DFT results

crystal & symmetry & system & theory & remark & result & experiment \\
\hline
Ti3SnO & Cmcm & (130) surface & RPBE & - & RPBE-calculated nitrogen adsorption energy ΔE_N* -2.11 eV & - \\
TiMoB$_{2}$ & Amm2 & - & DFT (r2SCAN) & - & bulk modulus 276 GPa & - \\
HfTi$_{3}$N$_{4}$ & Cmmm & - & DFT-PBEsol & - & formation energy from the elements -1.88 eV per atom & - \\
Fe3Ni4Ga & I4/mmm & (112) surface & DFT (r2SCAN) & - & surface energy per unit area 2.19 J/m² & - \\
AgZn$_{2}$AlSe$_{4}$ & I$\bar{4}$2m & (101) face, slab: large & the study of adsorption in HSE06+D4 (starting from r2SCAN's structures) & - & E$_{ads}$ of CO (HSE06+D4) -0.53 eV & - \\
NiAs-type NiBi & P63/mmc & - & DFT (r2SCAN) & with spin-orbit coupling & energy relative to competing phases 92 meV per atom & - \\
Ba6ThO8 & Fm-3m & (110) surface & DFT (r2SCAN) & - & surface energy per unit area 0.69 J/m² & - \\
tetragonal palladium sulfide & - & - & DFT (r2SCAN) & - & formation energy from the elements -0.47 eV per atom & formation enthalpy -75 kJ/mol \\
Mg$_{7}$NbO$_{6}$(O$_{2}$)$_{5}$ & R3 & - & DFT (r2SCAN) & - & magnetic moment per atom 0.00 Bohr magnetons per atom & - \\
V$_{6}$O$_{11}$ & P$\bar{1}$ & (010) face & r2SCAN+rVV10 & - & WF 4.77 eV & - \\
Ca$_{7}$Pt$_{24}$GeO$_{48}$ & Cmmm & - & DFT-PBEsol & - & formation energy from the elements -1.09 eV per atom & - \\
InSI (indium sulfide iodide) & Pmmn & - & r2SCAN+rVV10 & - & crystal density 4.93 g/cm3; energy relative to competing phases 11 meV per atom; cohesive energy (E$_{coh}$) 3.08 eV per atom & InSI (tetragonal): density 4.11 g/cm³ (experimental density, not X-ray) \\